{"formula": "a-In–Ga–Zn–O with cation ratio In:Ga:Zn = 2:3:1", "case": "In atom (bonded to 5 O and 1 H; to 5 O without the defect; 1.95 Å from the defect) at interstitial H (charge -1; as H on metal; nearest metals Ga at 1.9 Å, In at 1.9 Å, Ga at 3.0 Å, Ga at 3.2 Å and Ga at 3.3 Å)", "xc": "HSE06 on r2SCAN geometries", "remark": "such values missed their lab check, which had only other elements; a learned potential made the glass; usually not the lowest form at this charge", "¹¹⁵In nuclear quadrupole coupling constant (C_Q) [MHz]": 222}
{"formula": "amorphous InGaZnO4 of low density (4.75 g/cm³)", "case": "In atom (with a share of the trapped electrons; neighbours O at 2.07, 2.30 and 2.31 Å; nearest metal In at 2.80 Å; 1.41 Å from the defect) at an O vacancy with one H 3.0 Å away (charge -1; as H on metal; the missing O was bonded to 2 In and 1 Zn; the metals nearest to the vacant site are In at 1.4 Å, In at 2.4 Å, Zn at 2.6 Å, Ga at 3.1 Å and In at 3.7 Å)", "xc": "r²SCAN", "remark": "such values missed their lab check, which had only other elements; a learned potential made the glass; metals trap two of the electrons, and in HSE06 such forms are almost never as stable as charge +1", "¹¹⁵In nuclear quadrupole coupling constant (C_Q) [MHz]": -405, "electric-field-gradient (EFG) asymmetry η": 0.17}
{"formula": "amorphous In-Ga-Zn oxide (In:Ga:Zn = 1:1:2)", "case": "In atom (bonded to 5 O at 2.08 to 2.23 Å), defect-free, quenched sample 8", "xc": "r²SCAN", "remark": "such values missed their lab check, which had only other elements; a learned potential made the glass", "¹¹⁵In nuclear quadrupole coupling constant (C_Q) [MHz]": -233, "electric-field-gradient (EFG) asymmetry η": 0.81}
{"formula": "a-In–Ga–Zn–O with cation ratio In:Ga:Zn = 5:1:6", "case": "In atom (bonded to 5 O; 2.97 Å from the defect) at an O vacancy holding one H (charge -1; as H on metal; the missing O was bonded to 3 In and 1 Ga; nearest metals In at 2.2 Å, In at 2.6 Å, Ga at 2.7 Å, In at 2.8 Å and In at 3.3 Å)", "xc": "HSE06 on r2SCAN geometries", "remark": "such values missed their lab check, which had only other elements; a learned potential made the glass; it may ionize in a larger cell; metals trap two of the electrons, and in HSE06 such forms are almost never as stable as charge +1", "¹¹⁵In nuclear quadrupole coupling constant (C_Q) [MHz]": -237}
{"formula": "indium gallium oxide (amorphous, 1 In per 2 Ga)", "case": "In atom (bonded to 7 O; 3.45 Å from the defect) at an O vacancy holding two H (charge +2; as one H on metal and a hydroxyl; the missing O was bonded to 2 Ga; nearest metals Ga at 1.8 Å, Ga at 2.0 Å, Ga at 2.7 Å, In at 3.3 Å and In at 3.5 Å)", "xc": "r²SCAN", "remark": "such values missed their lab check, which had only other elements; a learned potential made the glass", "¹¹⁵In nuclear quadrupole coupling constant (C_Q) [MHz]": -91, "electric-field-gradient (EFG) asymmetry η": 0.23}
{"formula": "amorphous In2O3", "case": "In atom (bonded to 6 O; 2.37 Å from the defect) at an O vacancy (charge +2; the missing O was bonded to 4 In; nearest metals In at 2.4 Å, In at 2.4 Å, In at 2.4 Å, In at 2.5 Å and In at 3.1 Å)", "xc": "r²SCAN", "remark": "such values missed their lab check, which had only other elements; a learned potential made the glass", "¹¹⁵In nuclear quadrupole coupling constant (C_Q) [MHz]": -104, "electric-field-gradient (EFG) asymmetry η": 0.77}
{"formula": "amorphous In-Ga oxide (In:Ga = 3:1)", "case": "In atom (bonded to 6 O; 3.12 Å from the defect) at interstitial H (charge -1; as H on metal; nearest metals In at 1.8 Å, In at 2.0 Å, Ga at 2.9 Å, In at 3.1 Å and In at 3.3 Å)", "xc": "LAK on r2SCAN geometries", "remark": "such values missed their lab check, which had only other elements; a learned potential made the glass; usually not the lowest form at this charge", "¹¹⁵In nuclear quadrupole coupling constant (C_Q) [MHz]": -159}
{"formula": "a-In–Ga–Zn–O with cation ratio In:Ga:Zn = 3:1:1", "case": "In atom (bonded to 5 O; 3.99 Å from the defect) at an O vacancy holding one H (charge -1; as H on metal; the missing O was bonded to 4 In; nearest metals In at 2.2 Å, In at 2.3 Å, In at 2.5 Å, In at 2.6 Å and Ga at 3.5 Å)", "xc": "HSE06 on r2SCAN geometries", "remark": "such values missed their lab check, which had only other elements; a learned potential made the glass; it may ionize in a larger cell; metals trap two of the electrons, and in HSE06 such forms are almost never as stable as charge +1", "¹¹⁵In nuclear quadrupole coupling constant (C_Q) [MHz]": 178}